At the HSE06 level, Al3AgNi2 (space group P3m1, trigonal) (remark: doubtful: it includes the strain energy of another functional's geometry) shows a formation energy of -0.19 eV per atom.
According to HSE06, Li8AuCu (space group I4_1/a, tetragonal) (remark: doubtful: it includes the strain energy of another functional's geometry) has a formation energy of -0.14 eV per atom.
According to SevenNet-l3i5 (machine-learned potential), Al5P2As2Sb (space group R3m, rhombohedral) has a formation energy of -0.46 eV per atom.
According to rev-vdW-DF2, HfZr4PtS12 (space group C2/m) has a formation energy of -1.46 eV per atom.
According to r2SCAN+SOC, ZnAuTi4 (space group P4/mmm, tetragonal) (remark: doubtful: it includes the strain energy of another functional's geometry) has a formation energy of -0.30 eV per atom.
At the r2SCAN+rVV10 level, a 2D form of CrSeBr (chromium selenide bromide) (space group Pmmn, orthorhombic) (layer number N = 1) shows a formation energy of -1.00 eV per atom.
According to r2SCAN, In2AgNaTe4 (space group I-42m, tetragonal) has a formation energy of -0.53 eV per atom.
At the PBEsol+D3 level, Ga4Al4N7As (space group Cm) (remark: doubtful: it includes the strain energy of another functional's geometry) shows a formation energy of -0.75 eV per atom.
At the r2SCAN level, Fe6AlGaSi4 (space group P6/mmm) shows a formation energy of -0.19 eV per atom.
At the LDA level, Ga2Al3NP4 (space group P1, triclinic) (remark: doubtful: it includes the strain energy of another functional's geometry) shows a formation energy of -0.62 eV per atom.
According to PBEsol, Ti5Ni7 (space group P-3m1) has a formation energy of -0.38 eV per atom.
At the optB86b-vdW level, Ni2B (dinickel boride) (space group Pnma, orthorhombic) (remark: doubtful: it includes the strain energy of another functional's geometry) shows a formation energy of -0.28 eV per atom. As measured, Ni2B (tetragonal, I4/mcm) has a formation enthalpy of -63.8 kJ/mol (298 K).